With HSE06, we obtain for A-La2O3 (remark: doubtful) a hole mass (harmonic mean over directions) of 1.616 m_e. Calculations on ScYN2 [P4/mmm, #123] (1 + 1 superlattice) with MS-B86bl yield a hole mass (harmonic mean over directions) of 0.357 m_e. Calculations on YSeS [Pmmn, #59] (2 + 2 superlattice) with r2SCAN yield a hole mass (harmonic mean over directions) of 0.460 m_e and a median energy of the optical transitions of 5.436 eV. Calculations on SrCaMo2O8 [I-4] (1 + 1 superlattice) with PBEsol (remark: doubtful) yield a hole mass (harmonic mean over directions) of 2.274 m_e. With HSE06, we obtain for wurtzite-derived Zn2SbN3 [Cmc2_1, #36] a hole mass (harmonic mean over directions) of 0.371 m_e. With r2SCAN, we obtain for AgCuY2O4 [P-3m1, #164] (2 + 2 superlattice) (remark: doubtful) a hole mass (harmonic mean over directions) of 4.424 m_e. With r2SCAN, we obtain for LaBrClI [Pm] (1 + 1 superlattice) a hole mass (harmonic mean over directions) of 1.207 m_e. Calculations on PNBrCl [Cm, #8] (2 + 2 superlattice) with r2SCAN+D3(BJ) yield a hole mass (harmonic mean over directions) of 2.681 m_e. Calculations on Mg2SrAsP [Cmmm, #65] (1 + 1 superlattice) with HSE06 (remark: doubtful) yield a hole mass (harmonic mean over directions) of 0.472 m_e. Calculations on BaSr2TeSeS [P1] (2 + 2 superlattice) with r2SCAN yield a hole mass (harmonic mean over directions) of 0.537 m_e. Calculations on β-CuCNS [P6_3mc, #186] with PBEsol yield a hole mass (harmonic mean over directions) of 0.717 m_e. With PBEsol, we obtain for ordered Ba0.5Sr0.5O2 [C2/m, #12] (1 + 1 superlattice) a hole mass (harmonic mean over directions) of 3.003 m_e. Calculations on Ag4SiGeS2Te4 [Cm, #8] (1 + 1 superlattice) with MS-B86bl (remark: doubtful: the gap is so narrow that the bands may be inverted) yield a hole mass (harmonic mean over directions) of 0.723 m_e. With LDA (VWN), we obtain for PdLuLiSi [F-43m, #216] a hole mass (harmonic mean over directions) of 0.252 m_e. Calculations on Ga2ZnSe2S2 [P-42m, #111] (2 + 2 superlattice) with r2SCAN (remark: doubtful) yield a hole mass (harmonic mean over directions) of 0.835 m_e. In the lab, InSe (γ, R3m) shows a hole mass of 0.17 m_e (along c, photoluminescence). With PBEsol, we obtain for InSe [Pnnm, #58] (remark: doubtful: it relaxed to a cell whose proportions differ from the given one's by over 8%) a hole mass (harmonic mean over directions) of 0.229 m_e and a median energy of the optical transitions of 2.945 eV. When SiC (F-43m) is measured, the hole mass is 0.45 m_e (3C). Calculations on zinc-blende SiC with WC+SOC yield a hole mass (harmonic mean over directions) of 0.496 m_e. With HSE06+D3(BJ), we obtain for USbAsO6 [C2/m, #12] (2 + 2 superlattice) a hole mass (harmonic mean over directions) of 1.098 m_e. Calculations on post-perovskite MgGeO3 with LDA yield a hole mass (harmonic mean over directions) of 1.654 m_e. With WC, we obtain for CaMgGeSiN4 [P1] (2 + 2 superlattice) a hole mass (harmonic mean over directions) of 1.399 m_e. With PBEsol+D3, we obtain for RbBrCl2 [R-3m, #166] a hole mass (harmonic mean over directions) of 1.705 m_e. With r2SCAN, we obtain for BiSbO4 [I41/a] a hole mass (harmonic mean over directions) of 1.444 m_e. Calculations on RbKH2S2O6 [P-1] (2 + 2 superlattice) with LDA (remark: doubtful) yield a hole mass (harmonic mean over directions) of 5.629 m_e. Calculations on HfO2 [Pmn2_1, #31] with HSE06 (remark: doubtful) yield a hole mass (harmonic mean over directions) of 2.911 m_e.